[r²SCANh] TlAg6Cu6Al11S24 (C2): calculated Eg (with SOC) = 1.67 eV, theoretical density = 3.98 g/cm³, ΔE vs. competing phases = 40 meV/atom
[r²SCAN+rVV10] Rb3Li2CuSb2 (R-3m): calculated VBM–CBM gap = 1.56 eV
[r2SCAN] Ag3MgAlSiO6 (P-6c2): calculated VBM–CBM gap = 1.65 eV
[r2SCAN] Al4RhF15 (R32): net magnetization = 0.00 μB/atom
[r²SCAN+rVV10] cubic perovskite KTaO3(100) surface: ionisation energy = 4.73 eV
[r2SCAN] KCu6O8 (P42/nmc): V/N = 18.0 Å^3/atom
[HSE06] AgBiO3 (Pnn2): calculated smallest valence-to-conduction band separation at the same k-point = 0.61 eV
[r²SCAN+U] NiCr2O7(010) surface (C2/c): adsorption energy E_ads of H2O on a surface metal or metalloid cation = -1.05 eV, adsorption energy E_ads of NH3 on a surface metal or metalloid cation = -1.39 eV, cation-site adsorption energy of H2O relative to that of NH3 = 0.34 eV
[r²SCAN+rVV10] La3Zn3As3N2(201) surface (Pmmn): surface energy per unit area = 0.92 J/m²
[r2SCAN] K2Dy2Cu4Sc2S9 (C2/m): incompressibility = 65 GPa
[r2SCAN] HfPt2Zn (Pmmn): theoretical density = 16.49 g/cm³, ΔE vs. competing phases = -44 meV/atom, energy of cohesion = 5.79 eV/atom, total DOS at the Fermi energy = 0.30 per eV per atom
[r²SCAN+rVV10] ZnAl2GeSb4 (P-42m): incompressibility = 56 GPa
[r2SCAN] Ga4As2O9 (P2/m): E_f = -1.77 eV/atom
[r2SCAN] Zr2MoCN(001) surface (P4/nmm) (remark: on (001), next to N and Zr): r2SCAN activation energy for H2 dissociation from the gas phase = 0.63 eV, energy barrier for H2 dissociation from the molecularly adsorbed state (r²SCAN) = 0.74 eV, ETS for H2 dissociation in r2SCAN = 0.63 eV, r2SCAN final-state (FS) energy of H2 split into neighbouring adsorbates = 0.54 eV
[r2SCAN] V2CN (P63/mmc): V/N = 8.7 Å^3/atom
[r²SCAN+rVV10] Mg20Sb13 (P-1): theoretical density = 3.72 g/cm³, ΔE vs. competing phases = 68 meV/atom, energy of cohesion = 2.62 eV/atom
[HSE06] SiS (Cmcm): calculated VBM–CBM gap = 0.75 eV
[r²SCAN+rVV10] C2H6ON2 (P21/c): E_f = -0.43 eV/atom
[r2SCAN] Na3Li4SrAg2Mg2Te8 (C2), (22-1) surface: surface energy per unit area = 0.27 J/m²
[HSE06] Mg3Al2Ge3P8 (P-4): calculated VBM–CBM gap = 2.05 eV
[r²SCAN+rVV10] CaMgMo6S8 (P1): elastic shear modulus = 37 GPa, Young's modulus E = 95 GPa
[HSEsol] MgAl6Si4C9 (C2/c): V/N = 10.8 Å^3/atom
[r2SCAN] NaBiS2 (R-3m): V/N = 24.0 Å^3/atom
[r2SCAN] scheelite-type ScVO4 (I41/a): self-trapping energy EST of a hole = 0.25 eV, single-particle level of the hole polaron measured from the VBM = 0.97 eV